Calculated properties

Within DD-PBE0 on HSE06 geometries, B on C's site next to vanadium (V, which isn't a vacancy) on Si's site in 4H-SiC (space group P63mc) (4H polytype, charge -1, spin 1/2, on the quasi-cubic site of C and the quasi-cubic site of Si, about Cs symmetry, nucleus: Si with 4 C at 1.86 to 1.90 Å, 3.0 Å from the atom with the most spin, mean of 2 alike) (remark: a mean over unlike nuclei or directions; sensitive to the k-mesh; the isotropic part lacks core polarization) is found to have a ²⁹Si Fermi contact term of -30.3 MHz and a b(²⁹Si) (A∥ = a + 2b) of -1.14 MHz.